Y6BSe3S2 [C2/m] by HISS -> DOS within ~0.4 eV of E_F 0.291 states/eV per atom
Sr2Pd6Ge3 (strontium palladium germanide) [P31m, No. 157], potassium incorporated on the strontium sublattice, site fraction 1/6 by OFR2 -> DOS within ~0.4 eV of E_F 0.494 states/eV per atom